First-principles data

When In2ZnAg2S5(0 1 0) (Cm) (7.9 Å thick film) is calculated with GGA-PBEsol, the surface energy γ is 0.42 J m-2.